Computed values

When C on O's site next to a vacancy of O in monoclinic ZrO2 (P21/c) (charge 0, on the O site with 3 Zr at 2.05 to 2.16 Å and the O site with 4 Zr at 2.15 to 2.27 Å, atom: Zr with 5 O at 2.07 to 2.32 Å and 1 C at 2.09 Å, 2.1 Å from the defect) is calculated with PBEsol ΔSCF on r2SCAN geometries (remark: such values missed their lab check, which had only other elements), the Zr 3d core-level binding energy shift from the defect-free crystal is -1.09 eV. We ran r2SCAN+rVV10//rev-vdW-DF2 on SiCl(CH3)3 adsorbed on Ni(111) (remark: the same calculation in rev-vdW-DF2 missed its lab check on binding energies) and found that its harmonic Gibbs free energy of adsorption at 10 Pa and 200 °C is 0.48 eV, its harmonic Gibbs free energy of adsorption at 10 Pa and 300 °C is 0.71 eV and its harmonic Gibbs free energy of adsorption at 10 Pa and 400 °C is 0.95 eV. When 6.9 Cl atoms per nm² between two hcp Ru(10-10) crystals (bottom-to-top order, close-packed directions parallel) is calculated with r2SCAN meta-GGA (remark: an idealized interface), the areal Bader charge density of the Cl is -3.5 e/nm². We ran LAK on r2SCAN geometries on the β polymorph of Ga<sub>2</sub>O<sub>3</sub> (C2/m) with 6.3×10²⁰ tin atoms per cm³ in place of 1.67% of its gallium atoms (charge-neutral periodic doping, site bonded to 6 oxygen atoms, cell fixed to the undoped r2SCAN lattice, dopant site symmetry m, no spin-orbit interaction) (remark: the same calculation in HSE06 missed its lab check) and found that its Fermi level relative to the valence band maximum is 4.020 eV, its absorption-edge blueshift is 0.783 eV, its m*<sub>opt</sub> (electrons) is 0.394 m_e and its unscreened plasma frequency is 1.49 eV. We ran TASK on r2SCAN geometries on Sn-doped SiGe (F-43m, 8.7×10²⁰ cm⁻³, 3.7% of Ge sites substituted) (neutral dopants arranged periodically in an ordered alloy, fixed undoped r2SCAN cell, without spin-orbit interaction) (remark: not checked against measurements) and found that its doped-to-undoped conduction band velocity ratio at the filling level for one electron per dopant, corrected for supercell band folding is 1, its spectral weight of the unfolded conduction band at the level corresponding to one electron per dopant is 99 %, its Sn-projected weight of the conduction band at the E<sub>F</sub> expected for one electron per dopant is 1.9 % and its percentage contribution of the replaced atom to the undoped conduction band, at the level it would fill to if each dopant gave one electron is 2.0 %. We ran rev-vdW-DF2 on a 2-atom ruthenium cluster on the α-cristobalite SiO<sub>2</sub>(101) surface functionalized with 4.9 NH<sub>2</sub> groups per nm² (lowest-lying isomer found, unreacted with the support) (remark: the same calculation in r2SCAN+rVV10 missed its lab check; may include a change of the surface itself; an atom lies within the surface; the surface is metastable, as it has a lower form) and found that its energy released per atom when isolated adatoms aggregate into the cluster (positive if exothermic) is 0.55 eV and its adatom detachment energy (one atom, final state an isolated adatom) is 1.10 eV. We ran RPBE//rev-vdW-DF2 on dissociation of adsorbed CCCC into 2 adsorbed C2 on the Si-terminated Mo<sub>3</sub>Si(110) surface (remark: not checked against measurements) and found that its ΔE<sub>r</sub> (each adsorbed species calculated separately) is -0.11 eV. We ran DD-PBE0 on N on O's site in amorphous Ga-Zn oxide (Ga:Zn = 1:2) (at an O site originally bonded to Ga at 1.86 Å, Ga at 1.87 Å, Zn at 2.00 Å) (remark: a learned potential made the glass; not checked against measurements, and a related check on crystals missed; one site in one model) and found that its incorporation energy of ½N<sub>2</sub> into the O vacancy (initial charge 0, final charge -1, Fermi energy at the CBM, negative if exothermic) is -1.03 eV and its incorporation energy of ½N<sub>2</sub> into the O vacancy (initial charge +2, final charge -1, Fermi energy at the CBM, negative if exothermic) is -2.72 eV. When gaseous RhCp (name: (cyclopentadienyl)rhodium) is calculated with PBE0-D3(BJ)//ωB97X-D3(BJ) (remark: not checked against measurements), the VIE is 6.72 eV, the IE_ad is 6.54 eV, the VEA is 0.60 eV, the adiabatic electron affinity (EA_a) is 0.63 eV and the vertical electron detachment energy of the anion is 0.66 eV. When the first intermediate in the aqueous cleavage of the Hf-O bond of Hf(OH)3-OTi(OH)3 (a cluster model of doped or mixed HfO2) by HF (3 further explicit waters, etchant at 1 mol/L, a path on which the metal first binds the new group; at this point: with the bond whole and a new group other than water on the metal) is calculated with ωB97M-V/SMD//B3LYP-D4, the Hf–O(leaving group) Wiberg bond index is 0.61, the IAO-derived charge of the hafnium center is 1.75 e, the IAO-derived partial atomic charge on the O being displaced is -0.77 e and the Wiberg bond index of the newly formed Hf–F bond is 0.68. When tricarbonyl(trimethylenemethane)ruthenium adsorbed on a full inhibitor layer of dichlorodimethylsilane (bound by SiMe2Cl2 + H* → SiC2H6Cl* + HCl; 2.6 per nm²) on NH<sub>2</sub>/NH-terminated amorphous Si<sub>3</sub>N<sub>4</sub> (4.3 NH<sub>2</sub>/nm², 4.3 NH/nm²) (slab cell with a surface area of 1.16 nm²) is calculated with transition-state theory on HSE06-D3(BJ)//r2SCAN+rVV10 (remark: not checked against measurements; one patch of a glass that a learned potential made; the slab has a lower form; with estimated vibrations), the log10(k<sub>des</sub>/s⁻¹) for molecular desorption at 150 °C is 11.9. We ran rev-vdW-DF2//r2SCAN+rVV10 on the etch step *WO2 + *Cl → WO2Cl(g) (the W is an adatom, and takes Cl from the terrace) on W(110) with 0.9×10¹⁴ cm⁻² Cl adsorbed on the terrace (A = 1.13 nm² per surface cell) (remark: not checked against measurements; a higher saddle may lie on the way) and found that its ΔE‡ is 0.94 eV and its reverse activation energy from the adsorbed products is 0.25 eV.